Calculated properties

Task: estimate the r2SCAN+rVV10 + transition-state theory with a kT/h prefactor result for a Si dangling bond (three O back bonds) near the SiO<sub>2</sub>/Si(001) interface (model 3) (3.6 Å into the amorphous SiO2 from interface 2, total charge 0, reaction: Si-H + NH3 → Si-NH2 + H2) (remark: one path at one site in one model; the reactants have a lower arrangement; not checked against measurements).
Answer: log10 of the ZPE-corrected forward rate constant in s⁻¹ at 125 °C -2.4 and log10 of the ZPE-corrected forward rate constant in s⁻¹ at 400 °C 4.1

Task: estimate the r2SCAN+rVV10 result for an unsupported slab model of β-Ga<sub>2</sub>O<sub>3</sub>(100) built from 6 cation layers of the C2/m crystal (indexed on a 12.2 × 3.0 × 5.8 Å cell, 2×1 cell, bare, doped with 1 In for Ga per 35 Å² cell, dopants in the outermost cation layer) (remark: not checked against measurements; the k-mesh can miss a band edge).
Answer: ionization potential (IP) at the face nearest the dopants 6.91 eV, IE (face away from the dopants) 7.18 eV, χ (dopant-side surface) 4.18 eV, EA (far face) 4.45 eV and computed band gap E<sub>g</sub> (counting any surface states) 2.73 eV

Q: What does RPBE give for an intact Al–O bond close to the Al<sub>2</sub>SiO<sub>5</sub>/GaN(0001) interface (1.4 Å into the amorphous Al2SiO5 from interface 1, the Ga face, (0001), of GaN against Al2SiO5, total charge 0, reaction: among the atoms of Al-O + HF, a step that breaks O-H, O-Al, O-Al, Al-F, Al-O and Al-F and forms O-H, Al-O, Al-F and Al-O) (remark: one path at one site in one model; a more direct path may be much lower; an end point may not be fully relaxed; more than one step, with one saddle converged; not checked against measurements)?
A: The forward barrier height is 0.83 eV.

Q: What does PBEsol ΔSCF on r2SCAN geometries give for a defect pair of C-site N and Si-site Ga (N<sub>C</sub>–Ga<sub>Si</sub>) in 4H-CSi [P6<sub>3</sub>mc] (4H polytype, charge 0, on the Si site with 4 C at 1.89 to 1.90 Å and the C site with 4 Si at 1.88 to 1.90 Å, atom: C with 3 Si at 1.85 to 1.86 Å and 1 Ga at 1.97 Å, 2.0 Å from the defect) (remark: such values missed their lab check)?
A: The C 1s XPS chemical shift vs. the equivalent site in the defect-free crystal is -0.39 eV and the C 1s core-level shift with respect to the site-averaged pristine bulk value is -0.37 eV.